Simulation summary

Task: estimate the r²SCAN+rVV10 result for the band of the O-H stretch of hydrogen-bonded OH bonded to Si (the lower in wavenumber of 2 such; one mode per cell) at the reacting site after the step O-H* + SiMe2(NMe2)2 → O-SiMe2(NMe2)* + HNMe2 on Q³ α-cristobalite SiO2(101) surface (4.9 SiOH nm⁻²) (1.6 nm² supercell) (remark: such values missed their lab check in r2SCAN+rVV10; the product may have lower forms).
Answer: harmonic normal-mode frequency 2454 cm-1 and harmonic wavenumber ν̃ of the deuterated analogue (D instead of H) 1811 cm-1

Q: What does r²SCAN+rVV10 give for a gain peak (mostly the As-H stretch of AsH2 bonded to Ge; the higher in wavenumber of 2 such) in the infrared difference spectrum (after less before, reacting groups only, field normal to the surface, 20 cm-1 line width) of the step AsH3(g) → AsH2* + H* (at neighbouring atoms of two dimers in one row (bare Ge and bare Ge)) on clean Si(001)-2×1 (2.4 nm² cell) (remark: the product may have lower forms)?
A: The harmonic normal-mode frequency is 2155 cm-1.